DFT results

When AsCuSe2 in Pnma is calculated with HSE12s+SOC, the computed smallest direct gap is 1.005 eV. When the (100) surface of beta-MoB in Cmcm (6.3 Å film) is calculated with vdW-DF3-opt2 (remark: doubtful: it includes the strain energy of another functional's geometry), the surface energy is 4.09 J/m2. When the neutral Ti_Hf defect (site 1 of 3) in Hf5N6Ti in P-6m2 (pure-element reservoirs, 48-atom supercell) is calculated with HSE (remark: doubtful: it includes the strain energy of another functional's geometry), the defect formation energy is 0.28 eV. We ran GGA-PBEsol on the Ir_Mg defect in wurtzite-derived Mg2N3P (1 in every 12 substituted) and found that its substitution energy is 5.48 eV.